Simulation summary

Compound; Symmetry; System; Theory; Result
orthorhombic Ru₅CuAl₆; Cmmm, orthorhombic; -; PET-OMAD-S (machine-learned potential); energy of formation -0.63 eV/atom
tetragonal Sr₃Ti₂SnO₉; P4/mmm, tetragonal; +4.5% (001) biaxial strain; r2SCAN; volume 13.3 Å³/atom
cubic yttrium (Y); Im3̄m, cubic; at 6 GPa; PET-MAD-S 1.6 (machine-learned potential); enthalpy relative to the hcp structure 104.8 meV/atom
tetragonal Na₃Fe₂ZnF₉; P4/mmm, tetragonal; -; PBE+U; energy of formation -2.69 eV/atom
orthorhombic HfVO₄; Cmmm, orthorhombic; +1.6% uniaxial deformation along [100]; PW91; "density of states within about 0.2 eV of the Fermi level 0.555 states/eV per atom; spin polarisation near the Fermi level 100 %; largest spin moment on one atom 0.916 μB"
monoclinic ordered Zr₀.₅Ti₀.₅O₂; Cm, monoclinic; +3% (001) biaxial strain; PBEsol; mean electron mass 0.85 m_e
half-Heusler HfCoBi; -; -; MACE-MPA-0 (machine-learned potential); energy of formation -0.35 eV/atom
monoclinic Be₄HfTi₃Si₄; P2/m, monoclinic; under +4.5% shear between [010] and [001]; PBEsol; "density of states within about 0.4 eV of the Fermi level 0.278 states/eV per atom; energy relative to the unstrained cell 10.77 meV/atom; shear stress 5.994 GPa"